GeSSe [P21/c, no. 14] was studied in r2SCAN + SOC, where its Seebeck coefficient along the maximum-conductivity direction at zero doping and T = 900 K equals -954 μV/K, its intrinsic thermopower along the second most conductive direction at 900 K equals -221 μV/K and its Seebeck coefficient α without doping (third most conductive axis, T = 900 K) equals -163 μV/K.
Within HSE06 + SOC, BHfRh3 [Pm-3m, no. 221] is found to have a Seebeck coefficient at zero doping and T = 300 K of -15 μV/K, a Seebeck coefficient at zero doping and T = 600 K of -26 μV/K and a Seebeck coefficient at zero doping and T = 900 K of -34 μV/K.
PtS5Ta [Cmcm, no. 63] was studied in r2SCAN + SOC (remark: The undoped crystal's own electrons and holes change the coefficient by 10 μV/K or more up to 10²⁰ per cm³ at 300 K, up to 10²¹ at 600 K and up to 10²¹ at 900 K, and the second set's often at heavier doping and lower temperature too. Those values hang on the overlap, and on giving electrons and holes the same relaxation time. r2SCAN can close a real gap. HSE06 gives these bands no gap), where its Seebeck coefficient at zero doping and T = 600 K equals 6 μV/K and its Seebeck coefficient at zero doping and T = 900 K equals 5 μV/K.
Ca4SiN4 [P21/c] was studied in r2SCAN + SOC (remark: The holes are so heavy that they may hop rather than move in bands, which the calculation assumes), where its Seebeck coefficient at zero doping and T = 900 K equals -950 μV/K.
PbBi4Te7 [P-3m1] was studied in HSE06 + SOC, where its intrinsic a-axis thermopower at room temperature equals -14 μV/K, its intrinsic a-axis thermopower at 600 K equals -7 μV/K, its intrinsic a-axis thermopower at 900 K equals -17 μV/K, its S_c (undoped, 300 K) equals 343 μV/K and its S_c (undoped, 600 K) equals 301 μV/K.
Within r2SCAN + SOC, P2PdSi3 [P1, no. 1] (remark: The undoped crystal's own electrons and holes change the coefficient by 10 μV/K or more up to 10¹⁸ per cm³ at 300 K, up to 10¹⁹ at 600 K and up to 10²⁰ at 900 K, and the second set's often at heavier doping and lower temperature too. Those values, of which some even have their sign reversed, hang on the gap, and on giving electrons and holes the same relaxation time. r2SCAN usually makes a gap too narrow. HSE06 gives these bands a gap of 0.35 eV) is found to have a Seebeck coefficient α without doping (third most conductive axis, T = 900 K) of -14 μV/K.
Within HSE06 + SOC, SSeZr [P3m1, no. 156] is found to have a Seebeck coefficient at zero doping and T = 600 K of 56 μV/K.
Within HSE06 + SOC, AgScSe3Sr [P21/m, no. 11] is found to have a Seebeck coefficient along the maximum-conductivity direction at zero doping and T = 600 K of 138 μV/K, an intrinsic thermopower along the second most conductive direction at 600 K of -783 μV/K and a Seebeck coefficient α without doping (third most conductive axis, T = 600 K) of 129 μV/K.